Relaxed structures from a DFT study of these cases:
- C on O's site with added H near the interface of amorphous HfO2 on amorphous In2O3
- C on O's site near the interface of amorphous HfO2 on amorphous In2O3

They can include metastable forms and reference structures, such as a clean host or a free molecule. Learned potentials proposed many of the starting structures, and made any amorphous part.

A periodic cell (CHHf40In52O157, charge +7), relaxed in HSE06:
251
Lattice="11 0 0 0 11 0 0 0 26.2338" pbc="T T T"
O 7.759 3.659 0.05
O 10.908 9.376 0.01
In 2.007 5.319 0.271
O 9.571 6.885 0.268
Hf 7.818 7.979 0.283
O 5.86 9.358 0.31
O 10.924 4.352 0.4
Hf 5.852 5.221 0.394
O 4.072 6.164 0.421
In 9.727 0.014 0.6
O 1.164 0.73 0.63
O 7.754 0.912 0.757
In 4.191 8.166 0.841
O 2.686 3.421 1.095
O 2.467 9.342 1.181
In 5.924 0.148 1.509
In 0.718 2.642 1.575
O 6.935 6.731 1.613
O 8.586 9.386 1.582
O 3.916 1.035 1.688
In 0.578 8.265 1.702
In 10.157 5.48 2.022
O 1.608 6.443 2.029
O 9.963 1.531 2.063
In 8.079 2.636 2.125
O 5.425 4.537 2.257
In 2.272 0.027 2.493
O 6.157 1.931 2.682
In 4.216 2.879 2.803
O 4.519 7.569 2.88
O 8.507 4.521 2.952
O 0.33 4.093 3.056
O 10.219 7.305 3.08
O 0.556 9.902 3.202
In 6.843 5.707 3.371
In 3.106 6.143 3.383
In 8.175 9.035 3.524
O 6.246 10.097 3.486
O 1.424 1.609 3.62
In 10.326 0.82 4.033
O 8.312 1.837 4.179
O 3.236 4.27 4.279
In 4.714 8.851 4.463
O 3.198 10.284 4.486
In 6.431 1.011 4.597
O 7.931 7.267 4.555
O 4.424 1.897 4.789
In 1.195 3.471 4.78
O 9.171 10.241 4.877
In 10.08 6.717 5.046
O 2.641 7.451 4.987
In 1.376 9.198 4.996
O 6.122 5.126 5.196
O 10.484 2.292 5.55
In 8.575 3.263 5.686
O 0.635 5.351 5.786
In 4.809 3.694 5.934
In 2.995 0.908 6.028
O 5.464 7.971 6.134
O 8.952 5.325 6.217
O 10.935 8.238 6.172
O 6.688 2.62 6.317
In 7.04 6.536 6.392
O 1.216 10.822 6.415
O 6.559 10.78 6.355
O 1.785 2.661 6.725
In 2.332 6.295 6.711
In 8.554 10.085 6.847
O 3.94 5.054 7.333
In 0.074 1.536 7.496
O 4.171 2.116 7.526
In 10.555 4.766 7.569
O 7.87 8.201 7.561
O 3.953 10.39 7.74
In 6.057 1.304 7.827
O 9.412 3.022 7.817
In 5.837 9.154 7.787
O 2.201 7.965 7.945
In 0.513 9.286 7.98
O 10.015 10.821 8.093
O 1.406 5.207 8.413
O 7.059 5.594 8.448
H 3.083 8.076 8.351
In 2.718 3.436 8.541
O 4.769 7.832 8.948
C 3.384 10.451 8.884
O 7.03 10.624 8.861
O 2.117 10.654 8.979
In 5.079 5.753 9.086
In 8.622 7.093 9.201
O 10.558 7.898 9.193
In 8.117 3.804 9.414
O 1.11 2.196 9.475
O 6.63 2.309 9.528
O 9.72 5.248 9.49
O 4.076 4.138 10.006
O 4.049 10.366 9.965
In 0.749 6.427 10.086
In 7.849 0.557 10.475
O 9.175 2.226 10.718
In 1.902 0.678 10.904
In 4.389 8.408 10.924
O 2.465 7.459 10.99
O 7.774 7.505 10.999
In 0.107 3.197 11.106
In 5.286 2.783 11.18
O 1.434 4.767 11.207
O 5.026 6.366 11.179
O 7.092 4.261 11.34
O 3.501 1.736 11.574
O 0.686 10.217 11.623
In 3.275 5.43 11.868
O 10.773 6.988 11.96
O 6.629 1.275 12.097
O 8.519 10.299 12.175
In 6.766 6.147 12.286
In 9.108 8.277 12.37
In 8.165 2.854 12.547
In 1.35 8.368 12.541
O 0.868 1.83 12.597
O 5.445 8.943 12.562
O 10.035 3.85 12.815
O 4.492 3.932 12.965
In 10.415 0.027 13.117
In 6.628 10.448 13.349
In 2.917 2.57 13.407
O 2.969 9.283 13.433
In 10.22 5.674 13.552
O 3.046 6.509 13.655
O 8.358 6.689 13.658
O 10.649 8.95 13.717
O 9.232 1.632 13.938
O 7.15 3.572 14.21
O 1.496 3.952 14.207
O 5.721 6.343 14.168
Hf 4.318 8.083 14.441
Hf 0.024 2.626 14.638
O 3.734 1.159 14.66
O 0.491 0.567 14.911
Hf 5.423 4.379 14.883
O 0.446 6.458 14.949
In 2.312 10.622 14.89
O 6.111 8.806 14.978
O 6.929 0.486 15.141
O 8.632 8.943 15.158
Hf 2.26 5.607 15.405
O 9.634 3.786 15.593
Hf 7.95 2.312 15.673
O 3.609 4.066 15.73
Hf 7.291 7.315 15.696
Hf 10.524 8.201 15.69
O 1.373 8.942 15.723
O 3.443 7.182 16.128
O 3.879 9.841 16.137
Hf 4.961 0.726 16.31
O 5.897 2.7 16.291
O 6.314 5.439 16.418
O 9.207 6.65 16.387
O 9.238 0.977 16.546
O 0.924 2.404 16.527
Hf 8.128 10.23 16.644
O 10.149 9.616 17.174
O 1.751 5.101 17.305
Hf 9.293 4.862 17.366
O 7.292 8.472 17.376
Hf 2.515 8.605 17.362
Hf 0.118 0.78 17.495
O 8.046 3.243 17.51
O 6.345 10.94 17.541
O 3.679 1.311 17.675
Hf 2.55 3.186 17.667
O 1.608 10.432 17.919
Hf 6.314 4.145 17.995
O 0.729 7.56 17.963
O 4.378 3.73 18.445
O 7.736 5.548 18.49
O 10.625 4.482 18.74
O 1.488 1.736 18.925
O 8.493 10.22 18.884
O 10.075 1.522 19.079
Hf 10.204 8.665 19.065
Hf 6.536 9.677 19.126
O 3.31 9.095 19.182
Hf 1.234 5.854 19.26
Hf 2.961 0.197 19.412
O 3.133 6.361 19.49
O 5.859 7.874 19.487
O 2.128 3.94 19.595
O 9.021 7.35 19.906
O 5.007 10.807 19.889
Hf 0.21 2.959 20.128
O 6.141 4.424 20.121
Hf 7.162 6.416 20.26
O 10.6 10.03 20.4
Hf 8.932 0.571 20.496
Hf 4.141 3.708 20.476
O 0.489 7.548 20.509
Hf 4.046 7.668 20.533
O 7.258 1.806 20.67
O 3.708 1.749 20.768
O 0.305 4.951 21.135
O 7.197 10.235 21.092
O 2.019 10.74 21.226
O 8.473 5.136 21.299
O 9.624 2.446 21.397
Hf 5.668 0.798 21.532
O 5.454 6.589 21.499
Hf 9.911 6.538 21.826
Hf 0.919 9.117 21.815
Hf 7.474 3.516 21.877
O 1.137 2.456 21.951
O 3.23 4.674 21.957
O 7.815 7.546 22.069
O 2.789 8.093 22.056
O 5.41 2.853 22.178
O 9.312 0.102 22.443
O 10.056 8.487 22.658
O 4.315 10.946 22.748
Hf 2.549 1.095 22.799
Hf 1.352 4.412 22.914
Hf 8.08 9.497 22.929
O 0.754 6.482 23.125
O 6.486 4.791 23.237
Hf 10.279 1.728 23.313
Hf 6.384 6.821 23.383
O 6.83 0.338 23.598
O 8.3 2.877 23.626
Hf 4.473 4.337 23.611
O 6.176 8.86 23.63
O 0.892 0.534 23.82
O 3.057 2.772 23.835
O 9.361 6.158 23.863
O 4.47 6.422 23.855
O 1.179 8.974 23.892
O 10.879 3.581 23.992
Hf 2.61 7.271 23.991
O 2.506 5.144 24.459
Hf 5.096 10.33 24.535
Hf 10.506 7.729 24.693
O 8.646 8.856 24.828
O 3.217 0.392 24.888
O 3.531 8.865 25.039
O 9.39 1.112 25.073
Hf 7.435 1.748 25.123
In 9.353 4.515 25.129
O 6.787 6.574 25.38
O 5.033 3.748 25.493
Hf 1.743 10.176 25.49
O 5.547 1.024 25.693
O 1.284 7.178 25.674
In 3.657 2.135 25.938

A periodic cell (CHHf40In52O157, charge +5), relaxed in HSE06:
251
Lattice="11 0 0 0 11 0 0 0 26.2338" pbc="T T T"
O 7.737 3.669 0.002
O 10.864 9.41 0.013
O 9.493 6.891 0.214
In 2.035 5.413 0.322
Hf 7.776 8.042 0.27
O 5.798 9.397 0.306
O 10.938 4.43 0.374
Hf 5.835 5.282 0.378
O 4.091 6.245 0.392
In 9.739 0.091 0.65
O 1.098 0.797 0.6
O 7.734 0.922 0.744
In 4.145 8.212 0.961
O 2.7 3.518 1.086
O 2.471 9.469 1.157
In 5.856 0.215 1.505
In 0.729 2.773 1.601
O 6.828 6.842 1.594
O 8.537 9.416 1.598
O 3.875 1.147 1.663
In 0.575 8.402 1.751
O 9.941 1.681 2.042
In 10.142 5.56 1.961
O 1.754 6.684 1.998
In 8.027 2.716 2.092
O 5.503 4.563 2.245
In 2.202 0.149 2.482
O 6.182 1.928 2.692
In 4.258 2.961 2.801
O 8.498 4.63 2.816
O 0.499 4.373 3.032
O 10.246 7.339 3.018
O 4.453 7.656 3.013
O 0.508 9.988 3.166
In 6.852 5.785 3.353
O 6.006 10.168 3.442
O 1.396 1.833 3.489
In 7.89 9.128 3.497
In 2.956 6.333 3.578
In 10.289 1.184 4.091
O 8.34 2.091 4.154
O 3.313 4.463 4.375
O 3.062 10.483 4.425
O 7.882 7.33 4.457
In 4.558 9.001 4.601
In 6.558 0.992 4.666
O 4.531 2.114 4.723
In 1.302 3.636 4.801
O 8.283 10.536 4.942
In 10.21 6.758 4.961
In 1.242 9.503 5.107
O 2.607 7.706 5.189
O 6.508 4.985 5.258
O 10.475 2.852 5.479
In 8.47 3.549 5.671
O 10.974 0.15 5.762
O 0.793 5.558 5.833
In 3.409 0.95 6.044
In 4.942 3.796 5.959
O 10.708 8.442 6.031
O 9.039 5.56 6.197
O 5.458 7.992 6.158
O 6.785 2.466 6.308
In 7.132 6.691 6.372
O 5.386 10.932 6.442
O 1.868 2.401 6.613
In 9.324 9.91 6.581
In 2.485 6.404 6.861
O 2.405 10.194 6.925
In 10.947 1.731 7.305
O 4.194 5.25 7.331
O 7.924 8.463 7.437
O 4.275 2.331 7.519
In 10.528 5.064 7.646
In 5.934 9.305 7.725
O 9.391 3.246 7.756
In 6.103 1.439 7.963
O 9.909 0.109 8.235
C 2.131 10.253 8.168
O 1.539 4.963 8.313
In 2.775 3.316 8.531
O 7.282 5.78 8.454
O 10.53 7.081 8.597
O 2.191 7.568 8.623
O 2.949 10.831 8.921
H 3.046 7.826 9.01
In 0.358 9.197 9.007
O 6.838 10.802 8.991
O 5.102 7.938 9.096
In 5.298 5.669 9.156
In 8.523 7.406 9.177
O 6.428 2.941 9.322
O 1.196 2.161 9.438
In 8.302 3.79 9.514
O 10.174 4.736 9.915
In 8.648 0.105 10.041
In 1.024 6.161 9.964
O 9.507 9.161 9.976
O 3.986 4.239 10.07
O 9.213 2.037 10.656
In 2.037 0.709 10.756
O 1.06 9.96 10.897
In 0.109 3.127 11.021
O 7.604 7.576 11.05
In 5.355 2.835 11.127
In 5.129 8.139 11.125
O 3.059 7.387 11.242
O 5.432 6.092 11.321
O 7.394 4.246 11.43
O 3.687 1.597 11.491
O 0.15 7.214 11.513
O 1.5 4.827 11.572
O 6.607 1.414 12.03
In 3.518 5.439 11.977
In 9.343 8.378 11.992
In 1.635 8.521 12.249
O 8.54 10.382 12.185
O 1.026 1.735 12.499
In 8.219 2.698 12.513
In 7.282 6.021 12.496
O 10.133 3.721 12.872
O 5.545 8.978 12.921
O 4.522 3.781 12.985
In 10.888 5.624 12.957
In 6.636 10.693 13.118
In 2.914 2.445 13.29
O 9.119 6.734 13.306
O 10.893 8.988 13.445
O 2.994 9.195 13.594
In 9.885 10.757 13.806
O 9.158 1.641 14.049
O 3.726 6.182 14.022
O 1.547 3.904 14.215
O 7.101 3.402 14.269
O 6.43 6.04 14.394
Hf 0.024 2.648 14.579
O 3.626 1.065 14.656
O 0.63 6.417 14.729
Hf 4.361 8.128 14.714
Hf 5.379 4.312 14.844
O 8.736 9.252 14.812
In 2.171 10.544 14.903
O 0.402 0.586 15.017
O 6.812 0.392 15.096
Hf 10.389 8.016 15.337
Hf 2.332 5.516 15.478
O 6.107 8.445 15.569
Hf 7.888 2.217 15.727
O 9.631 3.613 15.701
O 1.155 8.892 15.744
O 3.55 3.89 15.835
O 3.784 9.775 16.122
O 9.105 6.5 16.23
Hf 4.871 0.658 16.28
Hf 7.064 6.874 16.337
O 3.292 7.199 16.272
O 5.852 2.595 16.356
O 9.12 0.775 16.572
O 0.881 2.416 16.555
O 5.706 5.352 16.646
Hf 8.005 10.034 16.55
O 9.944 9.236 17.02
Hf 9.31 4.757 17.331
O 1.71 5.054 17.341
Hf 2.281 8.57 17.394
Hf 0.045 0.825 17.472
O 6.242 10.78 17.493
O 8 3.226 17.553
O 3.583 1.192 17.662
Hf 2.515 3.138 17.66
O 7.512 8.37 17.652
O 1.419 10.415 17.929
Hf 6.2 4.01 18.031
O 0.679 7.466 18.067
O 7.575 5.645 18.227
O 4.337 3.505 18.533
O 10.574 4.47 18.777
O 8.479 10.279 18.865
O 1.436 1.706 18.951
Hf 10.068 8.623 18.975
O 10.014 1.575 19.06
O 3.151 9.077 19.2
Hf 6.532 9.679 19.154
Hf 1.194 5.825 19.326
Hf 2.881 0.168 19.424
O 5.776 7.88 19.44
O 3.106 6.304 19.545
O 2.09 3.906 19.626
O 8.979 7.257 19.877
O 4.943 10.76 19.911
O 6.102 4.444 20.086
Hf 0.185 2.946 20.154
Hf 7.094 6.407 20.211
O 10.528 9.983 20.344
Hf 8.913 0.568 20.475
Hf 4.074 3.671 20.523
Hf 3.986 7.675 20.523
O 0.418 7.495 20.553
O 7.207 1.8 20.65
O 3.64 1.71 20.807
O 7.168 10.244 21.091
O 0.258 4.926 21.168
O 8.404 5.121 21.236
O 1.934 10.746 21.247
O 9.581 2.444 21.396
Hf 5.623 0.778 21.542
O 5.43 6.61 21.469
Hf 9.856 6.527 21.809
Hf 0.842 9.1 21.783
Hf 7.436 3.501 21.87
O 1.09 2.455 21.984
O 3.175 4.684 21.979
O 7.765 7.556 22.016
O 2.735 8.093 22.049
O 5.363 2.854 22.158
O 9.301 0.094 22.426
O 10.001 8.479 22.646
Hf 2.511 1.091 22.814
O 4.27 10.931 22.755
Hf 8.05 9.508 22.921
Hf 1.312 4.423 22.961
O 6.44 4.795 23.208
O 0.701 6.475 23.153
Hf 10.241 1.732 23.317
Hf 6.366 6.829 23.362
O 6.792 0.34 23.573
O 8.255 2.862 23.6
Hf 4.43 4.368 23.626
O 6.146 8.865 23.627
O 0.856 0.557 23.847
O 3.012 2.795 23.839
O 9.291 6.169 23.829
O 4.447 6.448 23.827
O 1.125 8.994 23.873
O 10.82 3.59 24.006
Hf 2.578 7.306 23.997
O 2.489 5.176 24.482
Hf 5.05 10.323 24.556
Hf 10.468 7.741 24.684
O 8.614 8.887 24.808
O 3.185 0.421 24.889
O 3.487 8.889 25.029
O 9.36 1.105 25.062
Hf 7.413 1.746 25.117
In 9.325 4.564 25.14
O 6.795 6.587 25.351
O 4.999 3.794 25.497
Hf 1.695 10.212 25.481
O 5.515 1.05 25.67
O 1.245 7.212 25.662
In 3.617 2.176 25.94

A periodic cell (CHHf40In52O157, charge +5), relaxed in HSE06:
251
Lattice="11 0 0 0 11 0 0 0 26.2338" pbc="T T T"
O 7.735 3.663 0.003
O 10.863 9.401 0.023
O 9.483 6.883 0.217
In 2.034 5.413 0.342
Hf 7.771 8.041 0.269
O 5.793 9.396 0.311
O 10.938 4.43 0.379
Hf 5.826 5.28 0.38
O 4.085 6.247 0.401
O 1.09 0.786 0.609
In 9.737 0.089 0.651
O 7.726 0.92 0.747
In 4.144 8.21 0.98
O 2.701 3.512 1.094
O 2.473 9.471 1.172
In 5.849 0.215 1.51
In 0.726 2.768 1.602
O 6.804 6.86 1.597
O 8.538 9.418 1.59
O 3.864 1.133 1.68
In 0.577 8.406 1.768
O 9.931 1.687 2.036
In 10.136 5.561 1.965
O 1.757 6.693 2.019
In 8.012 2.727 2.083
O 5.511 4.556 2.241
In 2.193 0.142 2.51
O 6.17 1.93 2.693
In 4.249 2.966 2.804
O 8.486 4.642 2.817
O 0.498 4.375 3.025
O 10.234 7.344 3.018
O 4.438 7.671 3.04
O 0.522 9.971 3.198
In 6.842 5.804 3.351
O 6.007 10.173 3.448
O 1.392 1.837 3.489
In 7.895 9.142 3.488
In 2.935 6.365 3.623
In 10.27 1.2 4.085
O 8.329 2.112 4.138
O 3.316 4.485 4.375
O 7.88 7.353 4.462
O 3.036 10.465 4.516
In 4.572 9.02 4.619
In 6.56 1.011 4.673
O 4.518 2.125 4.728
In 1.298 3.659 4.798
O 8.34 10.569 4.896
In 10.184 6.789 4.965
O 6.467 5.038 5.249
In 1.229 9.527 5.169
O 2.602 7.74 5.251
O 10.47 2.866 5.475
In 8.475 3.562 5.651
O 10.978 0.189 5.75
O 0.784 5.597 5.822
In 4.928 3.835 5.951
In 3.419 0.995 6.075
O 10.688 8.453 6.07
O 9.021 5.558 6.177
O 5.455 8.025 6.183
O 6.794 2.522 6.294
In 7.119 6.71 6.375
O 5.523 10.971 6.423
O 1.873 2.532 6.606
In 9.313 9.945 6.573
In 2.467 6.436 6.904
In -0.001 1.734 7.305
O 4.181 5.298 7.35
O 7.939 8.478 7.428
O 4.33 2.421 7.514
O 1.698 9.971 7.495
In 10.528 5.041 7.597
In 5.971 9.345 7.735
C 2.736 10.689 7.72
O 9.416 3.228 7.764
In 6.137 1.476 7.951
O 10.026 0.037 8.253
O 1.532 4.983 8.302
O 7.293 5.77 8.447
In 2.8 3.361 8.508
O 10.459 7.007 8.586
O 2.066 7.588 8.701
O 3.263 10.808 8.849
In 0.338 9.065 8.917
O 6.914 10.841 8.968
O 5.22 7.937 9.107
In 5.315 5.674 9.161
In 8.47 7.41 9.182
H 2.864 7.875 9.175
O 6.459 2.954 9.336
O 1.244 2.129 9.378
In 8.339 3.773 9.526
O 10.222 4.667 9.948
In 8.709 0.08 10.033
In 0.943 6.076 9.98
O 9.525 9.119 9.982
O 4 4.243 10.073
In 2.13 0.663 10.631
O 9.244 2.008 10.658
O 1.188 9.886 10.666
In 0.149 3.048 11.024
In 5.375 2.829 11.123
O 7.615 7.569 11.088
In 5.186 8.126 11.132
O 3.122 7.392 11.226
O 5.465 6.068 11.335
O 7.455 4.246 11.443
O 3.731 1.561 11.45
O 0.169 7.19 11.522
O 1.525 4.794 11.589
O 6.624 1.417 12.041
In 3.539 5.435 11.97
In 9.361 8.365 12.001
In 1.66 8.531 12.165
O 8.56 10.376 12.177
O 1.08 1.637 12.397
In 8.243 2.68 12.518
In 7.311 6.003 12.52
O 10.172 3.677 12.883
O 5.55 8.983 12.931
O 4.522 3.753 12.982
In 10.916 5.588 12.963
In 6.653 10.689 13.111
In 2.914 2.397 13.239
O 9.161 6.729 13.334
O 10.932 9.009 13.398
O 2.982 9.176 13.563
In 9.902 10.754 13.802
O 3.74 6.162 14.024
O 9.166 1.629 14.065
O 1.564 3.852 14.214
O 7.108 3.375 14.276
O 6.453 5.999 14.405
O 3.629 1.045 14.637
Hf 0.019 2.647 14.618
O 0.636 6.382 14.742
Hf 4.352 8.121 14.7
Hf 5.381 4.279 14.842
O 8.751 9.244 14.79
In 2.166 10.524 14.872
O 0.419 0.593 15.007
O 6.819 0.372 15.097
Hf 10.382 7.985 15.311
Hf 2.346 5.492 15.482
O 6.103 8.415 15.549
Hf 7.884 2.192 15.737
O 9.628 3.604 15.719
O 1.137 8.885 15.735
O 3.556 3.87 15.851
O 3.774 9.758 16.103
O 9.096 6.481 16.231
Hf 4.864 0.641 16.271
Hf 7.053 6.85 16.34
O 3.283 7.188 16.264
O 5.849 2.573 16.355
Hf 8.007 10.007 16.541
O 9.13 0.748 16.577
O 0.871 2.413 16.582
O 5.698 5.327 16.649
O 9.92 9.166 17.012
Hf 9.301 4.749 17.347
O 1.722 5.04 17.348
Hf 2.272 8.563 17.383
Hf 0.043 0.821 17.492
O 6.242 10.768 17.485
O 7.995 3.209 17.562
O 7.478 8.357 17.646
O 3.571 1.165 17.654
Hf 2.52 3.123 17.669
O 1.393 10.392 17.946
Hf 6.196 3.992 18.038
O 0.692 7.45 18.076
O 7.566 5.631 18.234
O 4.341 3.467 18.546
O 10.576 4.463 18.785
O 8.486 10.259 18.861
O 1.437 1.689 18.966
Hf 10.08 8.607 18.98
O 10.009 1.569 19.068
Hf 6.532 9.669 19.148
O 3.151 9.06 19.191
Hf 1.202 5.813 19.332
Hf 2.878 0.151 19.43
O 5.776 7.874 19.454
O 2.091 3.892 19.633
O 3.116 6.28 19.564
O 8.979 7.248 19.875
O 4.94 10.748 19.912
O 6.097 4.436 20.091
Hf 0.185 2.937 20.165
Hf 7.091 6.398 20.218
O 10.526 9.973 20.353
Hf 8.911 0.552 20.48
Hf 4.073 3.66 20.534
Hf 3.985 7.667 20.529
O 0.42 7.484 20.559
O 7.205 1.789 20.655
O 3.639 1.695 20.814
O 7.169 10.234 21.089
O 0.259 4.915 21.176
O 8.403 5.111 21.239
O 1.935 10.731 21.254
O 9.58 2.432 21.401
Hf 5.619 0.766 21.544
O 5.427 6.6 21.476
Hf 9.856 6.516 21.814
Hf 0.841 9.089 21.792
Hf 7.433 3.49 21.875
O 1.089 2.445 21.993
O 3.171 4.67 21.989
O 7.764 7.546 22.018
O 2.734 8.082 22.058
O 5.361 2.842 22.163
O 9.297 0.084 22.431
O 9.999 8.467 22.651
Hf 2.51 1.08 22.822
O 4.269 10.92 22.761
Hf 8.046 9.498 22.924
Hf 1.311 4.414 22.974
O 6.436 4.784 23.213
O 0.701 6.466 23.162
Hf 10.239 1.722 23.321
Hf 6.364 6.818 23.367
O 6.789 0.328 23.579
O 8.251 2.852 23.603
Hf 4.427 4.358 23.635
O 6.144 8.854 23.634
O 3.008 2.785 23.849
O 9.289 6.161 23.832
O 4.446 6.437 23.837
O 0.852 0.546 23.852
O 1.122 8.984 23.883
O 10.815 3.578 24.013
Hf 2.577 7.296 24.009
O 2.486 5.168 24.496
Hf 5.046 10.313 24.563
Hf 10.467 7.733 24.692
O 8.614 8.881 24.81
O 3.181 0.412 24.895
O 3.483 8.88 25.04
O 9.354 1.095 25.064
Hf 7.408 1.737 25.119
In 9.324 4.559 25.147
O 6.798 6.579 25.355
O 4.993 3.789 25.506
Hf 1.693 10.203 25.493
O 5.507 1.045 25.673
O 1.242 7.203 25.674
In 3.612 2.167 25.949

A periodic cell (CHHf40In52O157, charge +4, net moment 1 μB), relaxed in HSE06:
251
Lattice="11 0 0 0 11 0 0 0 26.2338" pbc="T T T"
O 7.865 3.671 0.016
O 10.908 9.514 0.031
Hf 7.762 8.106 0.235
Hf 5.774 5.394 0.349
O 9.582 7.155 0.271
In 1.897 5.627 0.449
O 5.837 9.411 0.375
O 0.049 4.551 0.465
O 4.03 6.316 0.481
In 9.857 0.249 0.626
O 1.099 0.859 0.598
O 7.775 0.894 0.76
O 2.778 3.645 1.015
O 2.73 9.696 1.109
In 4.148 8.232 1.173
In 5.786 0.305 1.441
In 0.831 2.895 1.448
O 3.857 1.26 1.644
O 6.763 6.953 1.599
O 8.717 9.348 1.68
In 10.831 8.292 1.844
O 9.985 1.958 1.939
O 1.607 7.163 1.991
In 8.012 2.814 2.051
O 5.683 4.537 2.155
In 2.181 0.162 2.454
O 6.203 1.97 2.681
In 4.289 3.046 2.717
O 1.099 4.71 2.989
O 0.323 10.136 3.113
O 8.367 4.603 3.222
O 4.314 7.481 3.194
O 1.453 1.933 3.357
In 6.619 5.922 3.422
In 7.6 9.239 3.356
O 5.744 10.218 3.41
In 10.274 5.338 3.642
In 2.483 6.357 3.671
O 10.158 7.435 3.711
In 10.402 1.403 3.955
O 8.382 1.919 4.119
O 3.565 4.468 4.219
O 7.248 7.593 4.453
O 2.857 10.495 4.519
In 6.512 0.967 4.596
O 4.505 2.014 4.685
In 1.654 3.572 4.739
In 4.347 8.938 4.672
O 10.526 3.388 4.887
In 0.956 9.509 4.999
O 8.04 10.37 5.038
O 2.367 7.922 5.221
In 8.386 3.665 5.363
O 6.474 5.09 5.392
O 1.346 5.534 5.638
In 9.04 7.58 5.555
O 10.891 0.465 5.748
O 9.319 5.558 5.724
In 4.92 3.745 5.834
In 3.424 0.886 6.064
O 6.827 2.53 6.172
O 1.957 2.45 6.536
O 4.806 8.057 6.508
O 10.537 8.847 6.451
O 5.386 10.913 6.511
In 9.204 10.531 6.691
In 2.743 6.596 6.886
In 6.11 6.421 7.025
In 10.805 5.051 7.066
O 4.299 5.239 7.215
O 7.752 7.949 7.177
In 0.247 1.774 7.498
O 4.365 2.333 7.517
O 9.7 3.213 7.532
C 2.39 10.431 7.701
In 6.251 1.436 7.782
In 6.02 9.331 7.844
O 1.611 4.941 8.198
O 7.708 10.909 8.176
O 10.467 0.058 8.398
O 10.357 6.709 8.374
In 2.967 3.439 8.548
O 7.371 5.148 8.581
O 2.015 7.619 8.637
In 0.29 8.948 8.584
O 3.029 10.636 8.673
O 5.984 7.508 8.943
In 8.332 7.125 9.059
O 1.373 2.151 9.403
In 8.626 3.555 9.37
H 2.659 7.71 9.411
O 6.551 2.397 9.589
O 9.492 8.905 9.663
In 0.806 5.921 9.827
O 5.578 10.069 9.86
In 8.968 10.938 9.957
O 3.978 4.208 10.144
O 10.279 4.523 10.081
In 5.949 4.589 10.053
O 1.078 9.775 10.541
O 9.318 1.901 10.622
In 1.934 0.567 10.678
In 5.507 0.906 10.796
O 3.29 7.465 10.915
In 5.39 8.098 10.871
In 0.228 3.037 11.128
O 7.834 7.369 11.077
O 7.633 4.243 11.345
O 3.644 1.334 11.421
O 0.331 7.109 11.44
O 5.578 6.055 11.525
O 1.579 4.774 11.553
In 9.583 8.258 11.785
In 3.588 5.459 11.898
In 1.831 8.477 12.013
O 8.837 10.24 12
O 6.777 0.978 12.334
O 1.093 1.57 12.428
In 8.167 2.57 12.451
In 7.446 5.981 12.62
O 10.168 3.66 12.904
O 5.673 8.771 12.854
In 0.035 5.537 12.962
O 4.462 3.851 13.125
In 3.015 2.418 13.194
O 0.064 8.956 13.304
O 9.319 6.784 13.361
O 3.067 9.282 13.412
In 7.063 10.177 13.378
In 10.122 10.764 13.627
O 3.517 6.387 13.843
O 9.224 1.57 13.999
O 7.183 3.317 14.211
O 1.587 3.85 14.167
O 6.455 5.939 14.431
O 3.655 1.078 14.63
Hf 0.051 2.646 14.605
Hf 4.399 8.152 14.55
O 8.76 9.392 14.652
O 0.614 6.319 14.806
In 2.217 10.519 14.811
Hf 5.452 4.175 14.854
O 0.484 0.596 14.998
O 6.896 0.334 15.166
Hf 10.39 7.952 15.182
Hf 2.402 5.525 15.447
O 6.186 8.424 15.427
Hf 7.951 2.152 15.702
O 9.66 3.581 15.7
O 1.168 8.859 15.66
O 3.587 3.905 15.858
O 3.83 9.757 16.01
Hf 4.912 0.625 16.238
O 9.042 6.468 16.163
O 3.379 7.193 16.216
O 5.902 2.559 16.31
Hf 7.028 6.85 16.352
O 9.209 0.751 16.588
O 0.934 2.451 16.556
Hf 8.062 10.025 16.556
O 5.725 5.291 16.673
O 9.892 9.035 16.918
Hf 9.323 4.762 17.308
O 1.782 5.078 17.33
Hf 2.318 8.562 17.309
Hf 0.118 0.873 17.482
O 8.034 3.207 17.523
O 6.275 10.789 17.508
O 3.618 1.15 17.625
Hf 2.577 3.167 17.643
O 7.432 8.377 17.619
O 1.401 10.388 17.898
Hf 6.253 3.986 18.057
O 0.76 7.475 18.06
O 7.614 5.628 18.249
O 4.397 3.443 18.544
O 10.614 4.496 18.742
O 8.544 10.256 18.813
O 1.491 1.713 18.947
Hf 10.142 8.624 18.948
O 10.06 1.604 19.052
O 3.19 9.076 19.123
Hf 6.572 9.678 19.144
Hf 1.241 5.843 19.316
Hf 2.925 0.166 19.404
O 5.813 7.883 19.444
O 2.131 3.92 19.611
O 3.158 6.296 19.562
O 9.003 7.306 19.852
O 4.963 10.726 19.934
Hf 0.226 2.98 20.149
O 6.123 4.478 20.094
Hf 7.134 6.43 20.223
O 10.564 10.008 20.321
Hf 8.952 0.586 20.452
Hf 4.099 3.681 20.528
O 0.438 7.523 20.532
Hf 4.019 7.706 20.498
O 7.225 1.816 20.613
O 3.68 1.713 20.783
O 0.29 4.952 21.147
O 7.221 10.266 21.061
O 1.97 10.767 21.23
O 8.446 5.159 21.256
O 9.603 2.483 21.359
Hf 5.646 0.796 21.54
O 5.459 6.661 21.489
Hf 7.457 3.519 21.849
Hf 9.9 6.561 21.837
Hf 0.877 9.131 21.77
O 1.112 2.505 21.986
O 3.202 4.713 21.979
O 7.814 7.58 22.023
O 2.773 8.123 22.022
O 5.383 2.869 22.144
O 9.323 0.143 22.403
O 10.028 8.535 22.639
Hf 2.507 1.109 22.826
O 4.288 10.96 22.758
Hf 8.066 9.567 22.913
Hf 1.332 4.475 22.987
O 0.74 6.522 23.096
O 6.461 4.82 23.179
Hf 10.25 1.808 23.299
Hf 6.416 6.846 23.357
O 8.223 2.805 23.536
O 6.807 0.346 23.554
Hf 4.45 4.407 23.622
O 6.171 8.875 23.64
O 0.85 0.624 23.831
O 3.035 2.832 23.832
O 1.174 9.068 23.843
O 9.36 6.255 23.91
O 4.512 6.461 23.899
O 10.794 3.673 24.009
Hf 2.618 7.333 23.98
O 2.497 5.231 24.5
Hf 5.049 10.332 24.545
Hf 10.497 7.882 24.684
O 8.617 9.003 24.808
O 3.183 0.461 24.881
O 9.386 1.165 25.045
O 3.537 8.916 24.979
Hf 7.455 1.785 25.112
In 9.486 4.743 25.359
O 6.901 6.593 25.355
O 5.07 3.841 25.483
Hf 1.779 10.169 25.541
O 5.535 1.086 25.647
O 1.287 7.327 25.579
In 3.626 2.245 25.895
